First-principles data

We ran r2SCAN+U on KBaUBr6 (space group P-31c) and found that its conduction-band density-of-states effective mass is 7.6 m0, its effective density of states in the conduction band at 300 K is 5.3e+20 cm⁻³, its energy offset of the next same-spin conduction band is 0.00 eV, its energy separation to the opposite-spin conduction band minimum is 0.34 eV, its hole density-of-states effective mass is 33 m0 and its N_v at 300 K is 4.8e+21 cm⁻³. When C₉H₁₀O₄ (space group No. 1) is calculated with r2SCAN+rVV10, the conduction-band density-of-states effective mass is 3.3 m0, the effective density of states in the conduction band at 300 K is 1.5e+20 cm⁻³, the energy difference between the first and second conduction bands is 0.77 eV, the hole eff. mass is 4.7 m0, the hole density-of-states effective mass is 7.6 m0 and the N_v at 300 K is 5.2e+20 cm⁻³. We ran r2SCAN+rVV10 on Ba2 Cd1 S5 U1 (space group No. 36) and found that its conduction-band density-of-states effective mass is 5.9 m0, its effective density of states in the conduction band at 300 K is 3.6e+20 cm⁻³, its energy offset of the next same-spin conduction band is 0.00 eV, its energy separation to the opposite-spin conduction band minimum is 0.49 eV, its hole eff. mass is 2.0 m0 and its hole density-of-states effective mass is 2.3 m0. When manganese disulfide (space group No. 14) is calculated with r2SCAN meta-GGA, the conduction-band density-of-states effective mass is 5.2 m0, the effective density of states in the conduction band at 300 K is 3e+20 cm⁻³, the energy difference between the first and second conduction bands is 0.00 eV, the hole eff. mass is 3.7 m0, the hole density-of-states effective mass is 12 m0 and the N_v at 300 K is 1.1e+21 cm⁻³. When K1 S4 Sc1 Si1 (space group No. 4) is calculated with r2SCAN meta-GGA, the conduction-band density-of-states effective mass is 3.7 m0, the effective density of states in the conduction band at 300 K is 1.8e+20 cm⁻³, the energy difference between the first and second conduction bands is 0.18 eV, the hole eff. mass is 2.2 m0, the hole density-of-states effective mass is 3.9 m0 and the N_v at 300 K is 1.9e+20 cm⁻³. We ran r2SCAN+rVV10 on Rb1 Se2 Y1 (space group No. 166) and found that its conduction-band density-of-states effective mass is 1.4 m0, its effective density of states in the conduction band at 300 K is 4e+19 cm⁻³, its energy difference between the first and second conduction bands is 2.25 eV, its hole eff. mass is 0.73 m0, its hole density-of-states effective mass is 1.5 m0 and its N_v at 300 K is 4.5e+19 cm⁻³. We ran r2SCAN+rVV10 on Cs2ThBr4Cl2 (space group C2/m) and found that its conduction-band density-of-states effective mass is 20 m0, its effective density of states in the conduction band at 300 K is 2.2e+21 cm⁻³, its energy difference between the first and second conduction bands is 0.15 eV, its hole eff. mass is 1.7 m0, its hole density-of-states effective mass is 3.3 m0 and its N_v at 300 K is 1.5e+20 cm⁻³. When boron triiodide (space group No. 176) is calculated with r2SCAN+rVV10, the conduction-band density-of-states effective mass is 3.0 m0, the effective density of states in the conduction band at 300 K is 1.3e+20 cm⁻³, the energy difference between the first and second conduction bands is 0.00 eV, the hole eff. mass is 2.1 m0, the hole density-of-states effective mass is 7.5 m0 and the N_v at 300 K is 5.1e+20 cm⁻³. When BiBeF5 (space group C2/c) is calculated with r2SCAN meta-GGA, the conduction-band density-of-states effective mass is 2.8 m0, the effective density of states in the conduction band at 300 K is 1.2e+20 cm⁻³, the energy difference between the first and second conduction bands is 0.86 eV, the hole eff. mass is 0.93 m0, the hole density-of-states effective mass is 2.5 m0 and the N_v at 300 K is 9.7e+19 cm⁻³. When Br6 Cu1 Os1 (space group No. 12) is calculated with r2SCAN+rVV10, the conduction-band density-of-states effective mass is 9.5 m0, the effective density of states in the conduction band at 300 K is 7.4e+20 cm⁻³, the energy offset of the next same-spin conduction band is 0.00 eV, the hole eff. mass is 3.3 m0, the hole density-of-states effective mass is 6.5 m0 and the N_v at 300 K is 4.2e+20 cm⁻³. When C11H12O7S (space group P21/m) is calculated with r2SCAN+rVV10, the conduction-band density-of-states effective mass is 2.9 m0, the effective density of states in the conduction band at 300 K is 1.2e+20 cm⁻³, the energy difference between the first and second conduction bands is 0.37 eV, the hole eff. mass is 41 m0, the hole density-of-states effective mass is 21 m0 and the N_v at 300 K is 2.4e+21 cm⁻³. We ran r2SCAN+rVV10 on Br6 Cd1 Ho1 Rb1 (space group No. 163) and found that its conduction-band density-of-states effective mass is 0.95 m0, its effective density of states in the conduction band at 300 K is 2.3e+19 cm⁻³, its energy difference between the first and second conduction bands is 0.00 eV, its hole eff. mass is 6.6 m0, its hole density-of-states effective mass is 9.1 m0 and its N_v at 300 K is 6.9e+20 cm⁻³.